DFT results

[HISS] H_i point defect near the interface of a-Al2O3 on a-SiO2, 3.6 Å from interface 2 in a-SiO2, bonded to 1 O for q = +1 and to 1 Si for q = -1 (remark: one site in one model; a lower state of another sort isn't counted; the same calculation in HSE06 missed its lab check): effective electron correlation energy, U_eff, of the defect in charge state 0 = -1.58 eV
[a collision-limit estimate on r2SCAN-D4//PBE0-D3(BJ)] gas-phase reaction Hf(NMe2)4(NH3) → Hf(NMe2)4 + NH3 (remark: not checked against measurements; at the collision or kT/h limit): log10 of an upper bound on the high-pressure rate constant in s⁻¹ at 200 °C = 13.0
[HSE] an As dangling bond (backed by one As, one Ga and one In) near the interface of Al2O3 on As-terminated In0.5Ga0.5As(001), 1.4 Å into the In0.5Ga0.5As from interface 2, the lower As-terminated (001) face of In0.5Ga0.5As against Al2O3, total charge 0, reaction: among the atoms of As• + HCl, a step that breaks As-H and forms As-H (remark: one path at one site in one model; a more direct path may be much lower; the dangling bond's spin starts on another atom; not checked against measurements): forward reaction barrier = 1.53 eV, back-reaction barrier, E_b,rev = 1.59 eV
[scalar-relativistic LDA] free pair of neutral nitrogen and argon atoms, lowest-energy state found, with respect to the isolated atoms (remark: not checked against measurements): interaction potential at an internuclear distance of 0.8 Å = 72.65 eV, interaction potential at an internuclear distance of 0.9 Å = 41.60 eV, interaction potential at an internuclear distance of 1 Å = 24.05 eV, interaction potential at an internuclear distance of 1.1 Å = 14.18 eV, interaction potential at an internuclear distance of 1.2 Å = 8.647 eV, interaction potential at an internuclear distance of 1.3 Å = 5.552 eV
[r²SCAN] fcc Cu(111) capped by fcc Ir(111), listed from the bottom up, coherent, strained by up to 3.8%, close-packed rows parallel (remark: an idealized interface): interfacial spacing for iridium on top of copper = 2.17 Å, Cu–Ir distance of closest approach at the interface with Ir on top of Cu = 2.64 Å
[PBEsol ΔSCF on r2SCAN+rVV10 geometries] distorted form of the adsorbate-free c-TaN(100) surface, C atom (bonded to 3 H and N; one of 6 alike) of intact adsorbed HfCp(NMe2)3, at a coverage of 0.65/nm² (remark: its lab check passed, but had no case like this; the thin slab distorts; the surface is metastable, as it has a lower form; the slab is probably too thin, so it may be 0.4 eV off; a bond of the surface opens): C 1s binding energy (referenced to the Fermi level, calibrated to one measured line) = 285.98 eV
[rev-vdW-DF2] single Fe adatom on the bare Ti termination of TiN(111) (remark: the same calculation in r2SCAN+rVV10 missed its lab check on metal adatoms; functionals disagree on its spin): adatom adsorption energy, E_ads = E(slab+atom) − E(slab) − E(atom) = -4.303 eV
[harmonic transition-state theory on r2SCAN+rVV10//rev-vdW-DF2] reaction CH2C* + O* → CHC* + OH* on the Ru(0001) surface (remark: the same calculation in rev-vdW-DF2 missed its lab check on barriers): log10 of the forward rate constant in s⁻¹ at 200 °C, per site at unit coverages = -6.1, log10 of the forward rate constant in s⁻¹ at 300 °C, per site at unit coverages = -2.7, log10 of the forward rate constant in s⁻¹ at 400 °C, per site at unit coverages = -0.3, log10 of the reverse rate constant in s⁻¹ at 300 °C, per site at unit coverages = 2.0